At the r²SCAN ΔSCF level, a Zn atom (neighbours O at 1.93, 1.99 and 2.04 Å; H at 1.62 Å; nearest metal Zn at 2.81 Å; 1.62 Å from the defect) at an O vacancy holding one H (charge +1; as H on metal; the missing O was bonded to 2 In and 2 Zn; nearest metals Zn at 1.8 Å, Zn at 2.0 Å, In at 2.1 Å, In at 3.0 Å and In at 3.7 Å) in amorphous indium zinc oxide with an atomic In:Zn ratio of 2:1 (remark: not checked against measurements; a learned potential made the glass; includes a lasting rearrangement of the glass; without the cell's charged background, about 0.2 eV higher per unit of positive charge) shows a Zn 2p XPS binding energy shift vs. the mean over Zn atoms in the defect-free film of 0.48 eV.
At the HSE06 ΔSCF on r²SCAN geometries level, a Zn atom (with a share of the trapped electrons; neighbours O at 1.99, 2.00 and 2.12 Å; nearest metal Ga at 2.43 Å; 2.71 Å from the defect) at interstitial H (charge -1; as a hydroxyl; nearest metals Zn at 2.4 Å, Zn at 2.6 Å, Zn at 2.7 Å, Zn at 2.7 Å and Zn at 2.7 Å) in amorphous gallium zinc oxide with an atomic Ga:Zn ratio of 1:5 (remark: not checked against measurements; a learned potential made the glass; metals trap two of the electrons, and in HSE06 such forms are almost never as stable as charge +1; includes a lasting rearrangement of the glass; without the cell's charged background, about 0.2 eV higher per unit of positive charge) shows a Zn 2p XPS binding energy shift vs. the mean over Zn atoms in the defect-free film of -0.11 eV.